Calculations on NbPdTa₁₀(1 0 0) surface (P4/mmm) with PET-MAD, on structures that it relaxed and DFT didn't (remark: on the Ta5Pd side of (100), with the saddle 0.57 eV below the gas) yield a dissociative adsorption barrier of gas-phase H₂O (MLIP, on MLIP-relaxed structures) of 0.00 eV.
With PET-MAD, on structures that it relaxed and DFT didn't, we obtain for B₂CdIr₅MgNi(1 0 0) surface (P2/m) (remark: on the NiIr2 side of (100), with the saddle 0.24 eV below the gas) a dissociative adsorption barrier of gas-phase H₂O (MLIP, on MLIP-relaxed structures) of 0.00 eV.
With PET-MAD, on structures that it relaxed and DFT didn't, we obtain for BiLi₂Rh(1 1 0) surface (F4̄3m) (remark: on (110), with the saddle 1.01 eV below the gas) a dissociative adsorption barrier of gas-phase H₂O (MLIP, on MLIP-relaxed structures) of 0.00 eV.
With PET-MAD, on structures that it relaxed and DFT didn't, we obtain for Al₆C₆Ca₂Sr(21̄1̄1) surface (P3̄1m) (remark: on (2−1−11), with the saddle 0.88 eV below the gas) a dissociative adsorption barrier of gas-phase H₂O (MLIP, on MLIP-relaxed structures) of 0.00 eV.
With PET-MAD, on structures that it relaxed and DFT didn't, we obtain for Ge₅Y₂(1 1 2) surface (Pmmn) (remark: on (112), with the saddle 0.62 eV below the gas) a dissociative adsorption barrier of gas-phase H₂O (MLIP, on MLIP-relaxed structures) of 0.00 eV.
With PET-MAD, on structures that it relaxed and DFT didn't, we obtain for the (10-11) surface of LiCo6Ge6 (P6/mmm) (remark: on (10−11), with the saddle 0.08 eV below the gas) a dissociative adsorption barrier of gas-phase H₂O (MLIP, on MLIP-relaxed structures) of 0.00 eV.
With PET-MAD, on structures that it relaxed and DFT didn't, we obtain for Au₃Pt₁₃Zr₄(0 0 1) surface (C2/m) (remark: on (001), O next to Au, H to Pt) a dissociative adsorption barrier of gas-phase H₂O (MLIP, on MLIP-relaxed structures) of 1.12 eV, a ΔE‡(H₂O* dissociation, MLIP//MLIP) of 1.43 eV, a transition-state energy ETS for dissociative adsorption of H₂O (ML force field for both relaxation and energies) of 1.12 eV and a dissociative adsorption energy of H₂O with fragments on neighboring sites, relaxed and evaluated with a machine-learned potential of 0.98 eV.
Calculations on the (112) surface of gamma''-NbNi3 (I4/mmm) with PET-MAD, on structures that it relaxed and DFT didn't (remark: on (112), with the saddle 0.28 eV below the gas) yield a dissociative adsorption barrier of gas-phase H₂O (MLIP, on MLIP-relaxed structures) of 0.00 eV.